Calculated properties

At the SevenNet-0 (machine-learned potential) level, a (10-10) slab of La3Pd2NiSn3 (P-62m) (t_film = 6.6 Å) shows a surface energy σ of 0.85 J/m2.
According to DFT (LDA), a neutral S-on-P antisite in Cu3PS4 (P-43m) (supercell size: 32 atoms) has a mean density of states in a window of roughly ±0.4 eV centred on E_F of 0.366 states/eV per atom.